(100) tetragonal MgCu2SiS4 surface (#121), 13.4 Å thick film by r²SCAN → ⟨d_NN⟩ 2.189 angstrom, geometric slab thickness excluding atomic radii 13.52 angstrom, minimum nearest-neighbour distance 2.079 angstrom
HfZrS2Te2, Nb substituting for Hf in a sheet, 1 in 6 by r²SCAN → ΔE_sub 1.94 eV
MgZnSn3O8 (Cm), neutral Sn interstitial, 26-atom cell, from the pure elements by MACE-MPA-0 (machine-learned potential) → E_f 3.16 eV
Sn2GeSiO8 (Imm2) by r²SCAN → calculated maximum gap around the Fermi energy 2.557 eV, calculated energy of the lowest unoccupied state relative to the highest occupied state 2.557 eV
CoPd3 (R-3m), (11-20) surface, 4.0 Å film by SevenNet-0 (machine-learned potential) → surface energy γ 1.70 J/m^2
Y2Pd2In (P4/mbm), (100) surface, 3.8 Å film by HISS (remark: doubtful: it includes the strain energy of another functional's geometry) → surface energy γ 1.36 J/m^2
SnGe8C (Cm), In substituting for Ge (site 4 of 8), 1 in 24 by GGA-PBEsol → electronic DOS in a window of about ±0.4 eV centered on the Fermi energy 0.172 states/eV per atom
Bi2Sb2STe5, neutral Sb-on-Te antisite defect (Sb_Te) (site 1 of 5) in a sheet, 20 atoms/cell by GGA-PBEsol (remark: doubtful) → E_vac − E_F 5.12 eV
hexagonal Ti5CuSb3 (#193), As dopant on a Sb site (As_Sb), 1-in-12 replacement by r²SCAN → electronic DOS in a window of about ±0.4 eV centered on the Fermi energy 0.675 states/eV per atom
(010) triclinic Ti13Ni2 surface (#2), 12.8 Å thick film by GGA-PBEsol → E_vac − E_F 3.44 eV
tetragonal La3Ga4Cl (#140), Ge dopant on a Ga site (Ge_Ga), 1-in-16 replacement by r²SCAN → electronic DOS in a window of about ±0.4 eV centered on the Fermi energy 0.355 states/eV per atom
(010) monoclinic TiGeN2O surface (#9), 12.0 Å thick film by HSE → calculated energy gap 3.16 eV
monoclinic HfSbSe4 (#12), neutral Sb-on-Hf antisite defect (Sb_Hf), 36 atoms/cell by rev-vdW-DF2 → electronic DOS in a window of about ±0.4 eV centered on the Fermi energy 0.358 states/eV per atom
Mo2GaC (R3m), (11-20) surface, 4.5 Å film by r²SCAN → E_vac − E_F 4.09 eV
monoclinic Ti6C5 (#12) by GGA-PBEsol (remark: without LO-TO splitting) → highest phonon wavenumber at q = 0 (without LO–TO splitting) 720 1/cm
Zr3Pd3PtAs4 (Cm) by HSE → ΔE_f -0.96 eV atom⁻¹